Formula, System, Theory, Remark, Result
bare RuAl(110), "ordered monolayer of the sulfonic acid C12H26O3S (R-SO3H → RSO3* + ½ H2, R = dodecyl), 3.19 molecules per nm², 2 per cell", optB88-vdW on rev-vdW-DF2 geometries, this kind of calculation missed its lab check; r2SCAN+rVV10's magnetism here may be an artefact; such changes were mostly too negative; noisy by about 0.05 eV, WF shift vs. uncoated substrate -0.83 eV
pristine (111) facet of Rh, "ordered monolayer of the carboxylic acid C12H25NO2 (R-COOH → RCOO* + ½ H2, R = 11-aminoundecyl), areal density 4.02 nm⁻², 1-molecule supercell", rev-vdW-DF2, this kind of calculation missed its lab check; such changes were mostly too negative, WF shift vs. uncoated substrate -1.27 eV
pristine (111) facet of Ir, "ordered monolayer of the amine C8H19N (R-NH2 → RNH2*, R = octyl), areal density 5.24 nm⁻², 1-molecule supercell", optB88-vdW on rev-vdW-DF2 geometries, this kind of calculation missed its lab check; such changes were mostly too negative; noisy by about 0.05 eV, WF shift vs. uncoated substrate -3.65 eV
bare Ag(111), "ordered monolayer of the sulfonic acid C10H5F17O3S (R-SO3H → RSO3* + ½ H2, R = 1H,1H,2H,2H-perfluorodecyl), 2.32 molecules per nm², 1 per cell", rev-vdW-DF2, this kind of calculation missed its lab check; such changes were mostly too negative, WF shift vs. uncoated substrate 0.82 eV
bare rutile TiO2(110), "ordered monolayer of the phosphonic acid C6H6F9O3P (R-PO(OH)2 → RPO3H* + H*, R = 1H,1H,2H,2H-perfluorohexyl, H* on a surface anion), 3.49 molecules per nm², 2 per cell", BEEF-vdW on rev-vdW-DF2 geometries, "this kind of calculation missed its lab check; sensitive to the slab's thickness; such changes were mostly too negative; protons moved, so the layer isn't quite the equation's product", "change in work function after coating, taken as the vacuum-level step with band bending neglected 0.18 eV"
bare Ni(111), "ordered monolayer of the phosphonic acid C18H39O3P (R-PO(OH)2 → RPO3H* + ½ H2, R = octadecyl), 3.85 molecules per nm², 1 per cell", r2SCAN+rVV10 on rev-vdW-DF2 geometries, this kind of calculation missed its lab check; such changes were mostly too negative, WF shift vs. uncoated substrate -1.07 eV
"bare tetragonal SrTiO3(001), SrO-ended", "ordered monolayer of the amine C18H39N (R-NH2 → RNH2*, R = octadecyl), areal density 3.3 nm⁻², 1-molecule supercell", BEEF-vdW on rev-vdW-DF2 geometries, this kind of calculation missed its lab check; such changes were mostly too negative, "change in work function after coating, taken as the vacuum-level step with band bending neglected 0.18 eV"
bare NiAl(110), "ordered monolayer of the phosphonic acid C11H26NO3P (R-PO(OH)2 → RPO3H* + ½ H2, R = 11-aminoundecyl), 4.33 molecules per nm², 1 per cell", r2SCAN+rVV10 on rev-vdW-DF2 geometries, this kind of calculation missed its lab check; such changes were mostly too negative, WF shift vs. uncoated substrate -3.01 eV